Calculated properties

Q: What does r2SCAN give for YScCu2 in P4/mmm?
A: The field gradient Vzz (Cu) is -1.33 ×10²¹ V/m², the field gradient's asymmetry (Cu) is 0.00, the quadrupole coupling size (Cu) is 7.08 MHz and the highest NQR line (Cu) is 3.54 MHz.